First-principles data

| formula | symmetry | method | total magnetic moment per atom [Bohr magnetons per atom] |
|---|---|---|---|
| MnPt3O8 | R-3m, No. 166 | ωB97X | 0.25 |
| CsRb2CoO4 | I-4m2 | hybrid DFT (HSE06) | 0.50 |